- amorphous HfO2 surface with an OH density of 6.7 nm⁻², reaction [C4H9S]* + ZrCl4 → Cl* + [C4H9S]ZrCl3 at a full inhibitor layer of butanethiol (bound by BuSH + OH* → C4H9S* + H2O; 3.3 per nm²), 1.19 nm² cell, gas at 10 Pa: transition-state theory on HSE06-D3(BJ)//r2SCAN+rVV10 (remark: not checked against measurements; in the adsorbed product the ligand only bridges to the surface; no saddle was found; one patch of a glass that a learned potential made; the products lie above the transition state; with estimated vibrations) common logarithm of the net per-site reaction rate in s⁻¹ at 150 °C, competition from other reactions ignored -3.6, common logarithm of the net per-site reaction rate in s⁻¹ at 250 °C, competition from other reactions ignored 1.2, common logarithm of the net per-site reaction rate in s⁻¹ at 350 °C, competition from other reactions ignored 3.3
- pristine W(110), reaction Hf(NEtMe)4 → C12H31HfN4* + H* (by C-H scission; Hf(NEtMe)4 = tetrakis(ethylmethylamido)hafnium) at a full inhibitor layer of aniline (bound by aniline → C6H6N* + ½ H2; 2.7 per nm²), less one molecule per cell,, 1.48 nm² cell, gas at 10 Pa: transition-state theory on rev-vdW-DF2//r2SCAN+rVV10 (remark: not checked against measurements; an unconfirmed saddle; assumes that the H is carried off; with estimated vibrations) common logarithm of the net per-site reaction rate in s⁻¹ at 150 °C, competition from other reactions ignored 0.2, common logarithm of the net per-site reaction rate in s⁻¹ at 250 °C, competition from other reactions ignored -1.2, common logarithm of the net per-site reaction rate in s⁻¹ at 350 °C, competition from other reactions ignored -2.2